crystal & case & functional & remark & specific resistance added to the clean boundary's [fΩ m²] & specific resistance [fΩ m²] & mean electron reflection probability [%] & Landauer conductance per area [×10¹⁵ S/m²] \\
\hline
Ta at the Σ3(111)[1-10] symmetric tilt CTB of fcc Ir & solute in place of Ir, solute density per area 5.21 nm⁻² & PBEsol + Landauer transport & the same calculation in r2SCAN missed its lab check on pure metals' clean boundaries; may not be converged & 0.289 & 0.386 & 42.5 & 1.102 \\
Ni impurity at the fcc Rh Σ9 (114)[1-10] symmetric tilt GB & solute in place of Rh, solute density per area 0.82 nm⁻² & r²SCAN + Landauer transport & this method missed its lab check on pure metals' clean boundaries; what a magnetic solute adds depends strongly on the functional; the functionals differ on the solute's moment; may not be converged & 0.004 & 0.414 & 49.6 & 1.198 \\
Mo segregated to the Σ3 (112)[1-10] coherent twin STGB in body-centred cubic W & solute in place of W, solute density per area 8.13 nm⁻² & PBEsol + Landauer transport & the same calculation in r2SCAN missed its lab check on pure metals' clean boundaries; the functionals differ widely on the added resistance; may not be converged & 0.024 & 0.988 & 47.7 & 0.4824 \\
Co substituting for Ru at the Σ7 (321)[-111] symmetric tilt grain boundary in CsCl-type RuAl & 3.0 solute atoms per nm² & PBEsol + Landauer transport & the same calculation in r2SCAN missed its lab check on pure metals' clean boundaries; the functionals differ widely on the added resistance; what a magnetic solute adds depends strongly on the functional; the functionals differ on the solute's moment; may not be converged; its magnetic state is unsure & -0.21 & 0.860 & 54.1 & 0.6286 \\